DFT results

OCFO* → CO2* + F* on Cu(111)
functional: harmonic transition-state theory on optB88-vdW//rev-vdW-DF2
remark: the same calculation in rev-vdW-DF2 missed its lab check on barriers
log10 of the forward rate constant in s⁻¹ (200 °C): 8.5
log10 of the forward rate constant in s⁻¹ (300 °C): 9.4
log10 of the forward rate constant in s⁻¹ (400 °C): 10.1
log10 of the backward rate constant in s⁻¹ (300 °C, per site at unit coverages): 5.2

*BH2N(C(CH3)(NCH3))(CH3) → *Me-amd + *BH2 over Ru(10-15), Me-amd: N,N'-dimethylacetamidinate
functional: harmonic transition-state theory on optB88-vdW//rev-vdW-DF2
remark: the same calculation in rev-vdW-DF2 missed its lab check on barriers; a lower, chelated state may have been missed
log10 of the forward rate constant in s⁻¹ (200 °C): 5.8
log10 of the forward rate constant in s⁻¹ (300 °C): 7.2
log10 of the forward rate constant in s⁻¹ (400 °C): 8.2

reaction OH* → H* + O* on Ni-terminated δ-Ni2Si(100) (axes b < a < c) precovered with 13.4 Si per nm², 1.05 nm² cell
functional: harmonic transition-state theory on r2SCAN+rVV10//rev-vdW-DF2
remark: the same calculation in rev-vdW-DF2 missed its lab check on clean surfaces' barriers; the surface itself rearranges; the barrier may be too high, as the path starts above the reactants' lowest state
log10 of the forward rate constant in s⁻¹ (200 °C): 1.0
log10 of the forward rate constant in s⁻¹ (300 °C): 3.0
log10 of the forward rate constant in s⁻¹ (400 °C): 4.4
log10 of the backward rate constant in s⁻¹ (300 °C, per site at unit coverages): -4.5

the reaction AlCl3* → AlCl2* + Cl* on Rh(100)
functional: harmonic transition-state theory on optB88-vdW//rev-vdW-DF2
remark: the same calculation in rev-vdW-DF2 missed its lab check on barriers; it probably has a faster way to split
log10 of the forward rate constant in s⁻¹ (200 °C): 11.8
log10 of the forward rate constant in s⁻¹ (300 °C): 11.9
log10 of the forward rate constant in s⁻¹ (400 °C): 12.1
log10 of the backward rate constant in s⁻¹ (300 °C, per site at unit coverages): 8.4
log10 of the reaction probability per collision from the gas (300 °C): 0.0

dissociation of adsorbed Ni(CH2CHCH2)2 into adsorbed Ni(CH2CHCH2)(CH2CHCH) and H on CH3CH(CH2)CH3-precovered Al/Ni-terminated NiAl(110) (2.1 CH3CH(CH2)CH3/nm²), 0.94 nm² cell
functional: harmonic transition-state theory on optB88-vdW//rev-vdW-DF2
remark: the same calculation in rev-vdW-DF2 missed its lab check on clean surfaces' barriers; may be too fast, as any rise to the separated fragments isn't counted
log10 of the forward rate constant in s⁻¹ (200 °C): 10.4
log10 of the forward rate constant in s⁻¹ (300 °C): 10.9
log10 of the forward rate constant in s⁻¹ (400 °C): 11.3
log10 of the reaction probability per collision from the gas (300 °C, if the layer doesn't block it): -0.4

H2O2(ad) → 2 OH(ad) on Ir(111) (PF3 precoverage: 2.9 nm⁻²), 1.03 nm² cell
functional: harmonic transition-state theory on RPBE//rev-vdW-DF2
log10 of the forward rate constant in s⁻¹ (200 °C): 12.2
log10 of the forward rate constant in s⁻¹ (300 °C): 12.4
log10 of the forward rate constant in s⁻¹ (400 °C): 12.5
log10 of the backward rate constant in s⁻¹ (300 °C, per site at unit coverages): -2.7

the reaction CH2NN* → CH2* + N2* on Pt(111)
functional: harmonic transition-state theory on RPBE//rev-vdW-DF2
log10 of the forward rate constant in s⁻¹ (200 °C): 9.8
log10 of the forward rate constant in s⁻¹ (300 °C): 10.5
log10 of the forward rate constant in s⁻¹ (400 °C): 11.0
log10 of the backward rate constant in s⁻¹ (300 °C, per site at unit coverages): 0.9

reaction Al(C2H5)3* → Al(C2H5)2* + C2H5* on Al-terminated θ-CuAl2(001) precovered with 2.2 Me-amd per nm², 1.83 nm² cell, Me-amd: N,N'-dimethylacetamidinate
functional: harmonic transition-state theory on optB88-vdW//rev-vdW-DF2
remark: the same calculation in rev-vdW-DF2 missed its lab check on clean surfaces' barriers; the surface itself rearranges; the layer has a lower arrangement that the search missed; the barrier may be too high, as the path starts above the reactants' lowest state; the saddle has no imaginary mode on a rigid slab; the layer rearranges into a higher form than its reference, and a lower one may exist; may be too fast, as any rise to the separated fragments isn't counted
log10 of the forward rate constant in s⁻¹ (200 °C): 3.1
log10 of the forward rate constant in s⁻¹ (300 °C): 4.5
log10 of the forward rate constant in s⁻¹ (400 °C): 5.4

elementary step Mo(CH2CHCHCH2)3* + O* ⟶ Mo(CH2CHCHCH2)2(CH2CHCCH2)* + OH* on O-precovered Mo(110) at 9.1 O per nm², 1.75 nm² cell
functional: harmonic transition-state theory on r2SCAN+rVV10//rev-vdW-DF2
remark: the same calculation in rev-vdW-DF2 missed its lab check on clean surfaces' barriers; may be too fast, as any rise to the separated fragments isn't counted
log10 of the forward rate constant in s⁻¹ (200 °C, per site at unit coverages): -1.2
log10 of the forward rate constant in s⁻¹ (300 °C, per site at unit coverages): 1.6
log10 of the forward rate constant in s⁻¹ (400 °C, per site at unit coverages): 3.7

bond-breaking step SiClN(CH3)2* → N(CH3)2* + SiCl* on the Mo/Si-terminated (110) slab of tetragonal MoSi2
functional: harmonic transition-state theory on r2SCAN+rVV10//rev-vdW-DF2
remark: the same calculation in rev-vdW-DF2 missed its lab check on barriers
log10 of the forward rate constant in s⁻¹ (200 °C): 3.3
log10 of the forward rate constant in s⁻¹ (300 °C): 5.1
log10 of the forward rate constant in s⁻¹ (400 °C): 6.3
log10 of the backward rate constant in s⁻¹ (300 °C, per site at unit coverages): 7.1

the reaction Sc(CH3C(O)CHC(CH2)O)(acac)2* → Sc(acac)2* + CH3C(O)CHC(CH2)O* on Sc/Si-terminated ScSi(010) (axes c < a < b), acac: acetylacetonate
functional: harmonic transition-state theory on RPBE//rev-vdW-DF2
remark: the saddle has no imaginary mode on a rigid slab
log10 of the forward rate constant in s⁻¹ (200 °C): 6.3
log10 of the forward rate constant in s⁻¹ (300 °C): 7.4
log10 of the forward rate constant in s⁻¹ (400 °C): 8.2
log10 of the backward rate constant in s⁻¹ (300 °C, per site at unit coverages): -0.8